First-principles data

PBE predicts that ordered BaZr0.5Hf0.5O3 in #123 has an E_form of -3.34 eV/atom.

r2SCAN predicts that Al2NP in #156 has an E_form of -0.84 eV/atom.

PBE predicts that Cr3BGe in #140 has an E_form of 0.05 eV/atom.

MACE-MPA-0 (machine-learned potential) predicts that Pd2SrAs2 in #139 has an E_form of -0.78 eV/atom.

LDA gives Al2CuRh in #123 (remark: doubtful: it includes the strain energy of another functional's geometry) an E_form of -0.64 eV/atom.

LDA gives ordered In0.5Ga0.25Al0.25Sb in #160 an E_form of -0.10 eV/atom.

MACE-MPA-0 (machine-learned potential) predicts that ordered BeTe0.25S1.75 in #216 has an E_form of -0.47 eV/atom.

r2SCAN gives Ni3CoSi8 in #65 (remark: doubtful: it includes the strain energy of another functional's geometry) an E_form of -0.39 eV/atom.

PET-MAD-S 1.6 (machine-learned potential) gives SbTaC2 in #186 (remark: doubtful: it relaxed to a cell whose proportions differ from the given one's by over 8%) an E_form of 0.56 eV/atom.

PBEsol predicts that InZr2C MAX phase in #194 has an E_form of -0.79 eV/atom.

WC predicts that TaAl5 in P6322 has an E_form of -0.17 eV/atom.

SCAN predicts that L10 iron palladium (magnetic ordering: ferromagnetic) (remark: doubtful: it includes the strain energy of another functional's geometry) has an E_form of -0.20 eV/atom.

r2SCAN predicts that Ru3PtSiGe3 in #6 (remark: doubtful: it includes the strain energy of another functional's geometry) has an E_form of -0.39 eV/atom.

PBEsol gives Fe2P in P-62m an E_form of -0.56 eV/atom. When it is measured, the formation enthalpy is -163 kJ/mol (298 K).

PET-OMAD-S (machine-learned potential) gives Sn2Zr3CGe4 in Imm2 an E_form of 0.29 eV/atom.

r2SCAN gives SnPb4Se5 in #139 (remark: doubtful: it includes the strain energy of another functional's geometry) an E_form of -0.64 eV/atom.

LDA predicts that Hg3Pb2Te5 in #119 has an E_form of -0.09 eV/atom.

PBE gives Sn2Cr in #70 (remark: not the ground state) an E_form of 0.16 eV/atom.

SevenNet-0 (machine-learned potential) gives NiCoFeV in #47 an E_form of -0.15 eV/atom.

revPBE gives a two-dimensional structure of ordered TaSe1.5S0.5 (remark: doubtful: it includes the strain energy of another functional's geometry) an E_form of -0.84 eV/atom.

PET-OMat-S+D3(BJ) (machine-learned potential) gives AsGa3N4 in #156 an E_form of -0.17 eV/atom.

PBE gives MoTaCN in #25 an E_form of -0.59 eV/atom.

rev-vdW-DF2 predicts that PbSiS2F2 in Pmn21 has an E_form of -1.50 eV/atom.

revTPSS gives IrRuGeSi in #99 (remark: doubtful: it includes the strain energy of another functional's geometry) an E_form of -0.42 eV/atom.

PET-OMAD-S (machine-learned potential) predicts that ordered Mg0.5Zn0.5 in #221 has an E_form of -0.08 eV/atom. Experimentally, MgZn (phase not stated) has a formation enthalpy of -4 kcal/mol (298 K).

r2SCAN gives VTlCs4P4 in #23 (remark: doubtful: it includes the strain energy of another functional's geometry) an E_form of -0.45 eV/atom.

PBE predicts that GST124 (GeSb2Te4) in #119 has an E_form of -0.01 eV/atom. Measurements on GeSb2Te4 (layered tetradymite-like, R-3m) find a formation enthalpy of -79.14 kJ/mol (298 K, silver-saturated, extrapolated from 455-505 K, EMF of galvanic cells).

LDA predicts that CdMn5Se in #123 (remark: doubtful: it includes the strain energy of another functional's geometry) has an E_form of 0.43 eV/atom.

PBEsol gives ordered PbGe0.25Sn0.75 in #3 an E_form of 0.19 eV/atom.

PBE gives Hg7S6Se in R3m an E_form of -0.13 eV/atom.

PBE gives rutile-type zirconia an E_form of -3.34 eV/atom. Experimentally, ZrO2 (phase not stated) has a formation enthalpy of -1086 kJ/mol (298 K).

LDA gives ordered PtS0.5Se1.5 in #6 (Pm configuration, 33% heteroatomic pairs) an E_form of -0.40 eV/atom.